Simulation summary

According to r2SCAN meta-GGA, MnPd4H (Cmmm, No. 65) has a magnetic moment of 0.83 μB/atom.
At the r2SCAN meta-GGA level, CaNb16O40 (I4/mmm, No. 139) shows a density of 4.52 g/cm³, an energy above competing phases of 17 meV/atom, a cohesive energy of 6.74 eV/atom and a states at Fermi level of 0.09 per eV per atom.
According to DFT (PBEsol), MgZrCo4 (F-43m, No. 216) has a formation energy of -0.24 eV/atom.
At the r2SCAN meta-GGA level, ZnAl2SiN4 (P21, No. 4) shows a formation energy of -1.29 eV/atom.
Measurements on FeB (Pnma) find a density of 6.75 g/cm³. According to DFT (PBEsol), iron monoboride (Cmcm, No. 63) has a density of 7.16 g/cm³, an energy above competing phases of -59 meV/atom and a states at Fermi level of 0.78 per eV per atom.
According to r2SCAN meta-GGA, a (110)-oriented MgMn2Zn surface (Fm-3m, No. 225) has a work function of 4.12 eV.
At the r2SCAN meta-GGA level, Fe4Co3Ni (P4/mmm, No. 123) shows a volume of 11.4 Å³/atom.
At the r2SCAN meta-GGA level, ScZr3N5 (P21/m, No. 11) shows a volume of 13.2 Å³/atom.
According to HSE06 hybrid DFT, BaLa4Si3O13 (P63) has a computed band gap of 6.47 eV.
At the r2SCAN meta-GGA level, MnFeSc2O6 (P31m, No. 157) shows a gain of a non-collinear order over the lowest collinear one of 10.4 meV per magnetic atom, a gain of a non-collinear order with the crystal held of 16.0 meV per magnetic atom, a gain of a non-coplanar order over the lowest flat or collinear one of 0.0 meV per magnetic atom, a gain of the lowest order found, collinear or not, over the try's own of 11.8 meV per magnetic atom, an angle between the nearest spins that lie on no one line of 120 ° and a net moment per magnetic atom with spins free to turn of 0.00 μB.
At the r2SCAN+D4 level, ZrIBr (R3m, No. 160) shows a volume of 28.4 Å³/atom.
According to r2SCAN meta-GGA, GdInO2 (P3m1) has a computed band gap of 0.00 eV.
According to r2SCAN meta-GGA, ScZr3O3N3 (R-3, No. 148) has a shear modulus of 90 GPa and a Young's modulus of 234 GPa.
According to r2SCAN+rVV10, CrHfTiO7 (R-3m, No. 166) has a computed band gap of 1.86 eV.
According to r2SCAN meta-GGA, a (102)-oriented thorium sesquiselenide surface (P-4m2, No. 115) has a surface energy of 0.63 J/m2.
According to r2SCAN meta-GGA, Ti4C (Cmce) has a volume of 15.1 Å³/atom.
At the r2SCAN meta-GGA level, CdZn3O4 (I-42m) shows a volume of 12.8 Å³/atom.
According to r2SCAN meta-GGA, Mg3MnScN4 (P2/m, No. 10) has a computed band gap of 0.30 eV.
At the r2SCAN+rVV10 level, SiB2O5 (C2221, No. 20) (spin-restricted) shows a volume of 11.5 Å³/atom.
At the r2SCAN meta-GGA level, Nb2FeC (R-3m, No. 166) shows a formation energy of -0.24 eV/atom.
At the r2SCAN meta-GGA level, a (100)-oriented Cd2InSbTe2 surface (Imm2, No. 44) shows a surface energy of 0.34 J/m2.
According to r2SCAN meta-GGA, Y2Ti3Ni (R-3m) has a volume of 20.2 Å³/atom.
At the r2SCAN+rVV10 level, Sc3InSe6 (P-6m2, No. 187) shows a formation energy of -1.43 eV/atom.
According to r2SCAN meta-GGA, ScMoN2 (P-1, No. 2) has a computed band gap of 0.59 eV.
At the r2SCAN meta-GGA level, half-Heusler VNiSb shows a formation energy of -0.22 eV/atom.
At the r2SCAN meta-GGA level, MnFeHfN3 (Cmc21, No. 36) shows a volume of 12.0 Å³/atom.
At the r2SCAN+U level, YNiNbO5 (Pc, No. 7) shows a formation energy of -2.90 eV/atom.
At the r2SCAN+U level, BaNiInO4 (P3) (remark: the magnetic order is undecided) shows a largest atomic moment of 1.53 μB, a magnetisation of 0.13 T, a size of the spin polarisation at Fermi level of 100 % and a lead of parallel spins over the best other order of 1 meV per magnetic atom.
According to r2SCAN+rVV10, TiRuTeO7 (P21, No. 4) has a density of 5.99 g/cm³, an energy above competing phases of 21 meV/atom and a cohesive energy of 5.18 eV/atom.
According to r2SCAN meta-GGA, Ba2ZnZrS5 (Pca21) (no spin) has a formation energy of -1.92 eV/atom.
According to r2SCAN meta-GGA, Hf2Nb2Cu3 (P6/mmm, No. 191) (spin-restricted) has a formation energy of -0.09 eV/atom.
According to r2SCAN meta-GGA, Ti4Fe2AlC5 (P63/mmc, No. 194) has a shear modulus of 138 GPa and a Young's modulus of 340 GPa.